Ti2TaAu [Ama2] by DFT (PBEsol) => formation energy from the elements -0.33 eV/atom
rhombohedral Mn$_{3}$Ge$_{4}$S$_{3}$Se$_{4}$ [R3m] by DFT (PBEsol) (remark: not the ground state) => formation energy from the elements -0.26 eV/atom
cubic Be$_{4}$IrIn [F$\bar{4}$3m] by DFT (PBEsol) => formation energy from the elements -0.25 eV/atom
cubic Ag$_{7}$Cu [Fm$\bar{3}$m] by LAK (remark: doubtful: it includes the strain energy of another functional's geometry) => formation energy from the elements 0.11 eV/atom
rhombohedral Sn$_{5}$ZnS$_{3}$Se$_{3}$ [R3] by MACE-MPA-0 (machine-learned potential) => formation energy from the elements -0.31 eV/atom
trigonal CsK$_{2}$I$_{3}$ [P$\bar{3}$m1] by DFT (PBEsol) => formation energy from the elements -1.64 eV/atom
monoclinic Ba$_{2}$Sb$_{2}$O$_{5}$ [P2$_{1}$/c] by DFT (PBEsol) => formation energy from the elements -2.10 eV/atom
tetragonal Ba$_{2}$AgO$_{4}$ [I4/mmm] by SevenNet-l3i5 (machine-learned potential) => formation energy from the elements -1.55 eV/atom